Computed values

thermal ALD of NiSi on Ni/Si-terminated NiSi(111) from Ni(acac)2, then SiH3Cl, doses: 10 Pa for 2 s then 100 Pa for 10 s, with 5 s purges, acac: acetylacetonate / a mean-field microkinetic model on RPBE//rev-vdW-DF2 (worse than guessing on published processes) (remark: this model missed its lab check; growth from the precursor alone may be false; the model has no sink for the precursor's carbon, so any that stays limits growth; some by-products' volatility is assumed; saturation is unsure, as dense layers rebuild the surface; no growth of NiSi; that may be false, as this functional puts deposition too far uphill; not yet steady) / net growth per cycle (GPC) of Ni at 400 °C 0.00 atoms/nm² / net growth per cycle (GPC) of Si at 400 °C 0.0061 atoms/nm²
thermal-mode ALD of NiSi$_{2}$, step 1 Ni(PF$_{3}$)$_{4}$, step 2 Si$_{3}$H$_{8}$, on the Si-terminated NiSi$_{2}$(111) growth surface, doses: 10 Pa for 2 s then 100 Pa for 10 s, with 5 s purges / a mean-field microkinetic model on rev-vdW-DF2 (worse than guessing on published processes) (remark: this model missed its lab check; no growth of NiSi2; that may be false, as this functional puts deposition too far uphill) / net growth per cycle (GPC) of Ni at 100 °C 0.00 atoms/nm² / net growth per cycle (GPC) of Si at 100 °C 0.00 atoms/nm² / net growth per cycle (GPC) of Ni at 200 °C 0.00 atoms/nm² / net growth per cycle (GPC) of Si at 200 °C 0.00 atoms/nm² / net growth per cycle (GPC) of Ni at 300 °C 0.00 atoms/nm² / net growth per cycle (GPC) of Si at 300 °C 0.00 atoms/nm²
thermal ALD of Ni2Si on Ni-terminated δ-Ni2Si(100) (axes b < a < c) from Ni(dmap)2, then SiH4, doses: 10 Pa for 2 s then 100 Pa for 10 s, with 5 s purges, dmap: 1-dimethylamino-2-propoxide / a mean-field microkinetic model on r2SCAN+rVV10//rev-vdW-DF2 (worse than guessing on published processes) (remark: this model missed its lab check; growth from the precursor alone may be false; the model has no sink for the precursor's carbon, so any that stays limits growth; saturation is unsure, as dense layers rebuild the surface; no growth of Ni2Si, with solid SiO2 favoured; that may be false, as this functional puts deposition too far uphill) / net growth per cycle (GPC) of Ni at 100 °C 0.00 atoms/nm² / net growth per cycle (GPC) of Si at 100 °C 0.00 atoms/nm² / net growth per cycle (GPC) of Ni at 200 °C 0.00 atoms/nm² / net growth per cycle (GPC) of Si at 200 °C 0.00 atoms/nm² / net growth per cycle (GPC) of Ni at 300 °C 0.00 atoms/nm² / net growth per cycle (GPC) of Si at 300 °C 0.00 atoms/nm²